Calculated properties

Within r²SCAN, BaPdPtGa3 (Cmcm) is found to have a mean interband ε2 from 800 to 2500 nm of 32.
Within r²SCAN, tetragonal Rh₃IrPt₄ intermetallic (I4/mmm) is found to have a mean interband ε2 from 800 to 2500 nm of 59.
Ba2Cu3GaSn4 (P-4m2) was studied in r²SCAN, where its mean interband ε2 from 800 to 2500 nm equals 24.
Within r2SCAN+rVV10, tetragonal CoRuS₂ (cobalt ruthenium sulfide) (P4̄m2) is found to have a mean interband ε2 from 800 to 2500 nm of 11.
tetragonal Ir₈Pd intermetallic (I4/mmm) was studied in r²SCAN, where its mean interband ε2 from 800 to 2500 nm equals 88.
Within r²SCAN, tetragonal SrNi₂Ge₂ (strontium nickel germanide) (I4/mmm) is found to have a mean interband ε2 from 800 to 2500 nm of 15.
tetragonal YRh₃P (yttrium rhodium phosphide) (I4mm) was studied in r²SCAN, where its mean interband ε2 from 800 to 2500 nm equals 45.
Within r²SCAN, orthorhombic Y₄PdGe₃ (yttrium palladium germanide) (Pmm2) is found to have a mean interband ε2 from 800 to 2500 nm of 29.
Within r²SCAN, tetragonal Ti₄TaCo₅ intermetallic (P4/mmm) is found to have a mean interband ε2 from 800 to 2500 nm of 21.
VMn5Si2 (R-3m) was studied in r²SCAN, where its mean interband ε2 from 800 to 2500 nm equals 22.
monoclinic Sr₂InBiAs (strontium indium bismuth arsenide) (P2₁/m) was studied in r2SCAN+rVV10, where its mean interband ε2 from 800 to 2500 nm equals 14.
Within r²SCAN, hexagonal HfZrB₄ (hafnium zirconium boride) (P6/mmm) is found to have a mean interband ε2 from 800 to 2500 nm of 25.
tetragonal Hf₂Pt intermetallic (I4/mmm) was studied in r²SCAN, where its mean interband ε2 from 800 to 2500 nm equals 27.
Within r²SCAN, tetragonal V₄RuIr₅ intermetallic (P4/mmm) is found to have a mean interband ε2 from 800 to 2500 nm of 49.
Within r²SCAN, tetragonal Y₂MgPt₄Zn₃ intermetallic (P4̄m2) is found to have a mean interband ε2 from 800 to 2500 nm of 34.
Within r²SCAN, tetragonal Sr₂Pd₅Cu₂Sb (strontium palladium copper antimonide) (P4/mbm) is found to have a mean interband ε2 from 800 to 2500 nm of 24.
tetragonal LaRh₂Si₂ (lanthanum rhodium silicide) (I4/mmm) was studied in r²SCAN, where its mean interband ε2 from 800 to 2500 nm equals 27.
Within r²SCAN, Mg2Au8Zn (Immm) is found to have a mean interband ε2 from 800 to 2500 nm of 59.
orthorhombic Pt₅Cu intermetallic (Cmmm) was studied in r²SCAN, where its mean interband ε2 from 800 to 2500 nm equals 79.
monoclinic Hf₃TiN (hafnium titanium nitride) (C2/m) was studied in r²SCAN, where its mean interband ε2 from 800 to 2500 nm equals 28.
Within r²SCAN, tetragonal Dy₂Ti₃Si₄ (dysprosium titanium silicide) (P4₁2₁2) is found to have a mean interband ε2 from 800 to 2500 nm of 31.
orthorhombic NiPd₄Au intermetallic (Pmmm) was studied in r²SCAN, where its mean interband ε2 from 800 to 2500 nm equals 48.
Within r²SCAN, tetragonal NiAu₆Zn intermetallic (P4/mmm) is found to have a mean interband ε2 from 800 to 2500 nm of 30.
orthorhombic Hf₂Zn₃Al intermetallic (Pmm2) was studied in r²SCAN, where its mean interband ε2 from 800 to 2500 nm equals 25.
monoclinic Hf₂CuAl₃ intermetallic (Cm) was studied in r²SCAN, where its mean interband ε2 from 800 to 2500 nm equals 30.
Within r²SCAN, TaPd12Ga3 (P4/mmm) is found to have a mean interband ε2 from 800 to 2500 nm of 34.
Within r²SCAN, tetragonal SrZrPd₆ intermetallic (P4/mmm) is found to have a mean interband ε2 from 800 to 2500 nm of 13.
tetragonal Zr₂Rh₄Pt₂B (zirconium rhodium platinum boride) (I4/mmm) was studied in r²SCAN, where its mean interband ε2 from 800 to 2500 nm equals 24.
rhombohedral Bi₃Te₄ (bismuth telluride) (R3̄m) was studied in r2SCAN+rVV10, where its mean interband ε2 from 800 to 2500 nm equals 25.
Within r²SCAN, V2Fe3Rh3 (Pmmm) is found to have a mean interband ε2 from 800 to 2500 nm of 36.
Within r²SCAN, orthorhombic BaCaGaGe (barium calcium gallium germanide) (Amm2) is found to have a mean interband ε2 from 800 to 2500 nm of 11.
Within r²SCAN, Y5Ge2B8 (P4/mbm) is found to have a mean interband ε2 from 800 to 2500 nm of 23.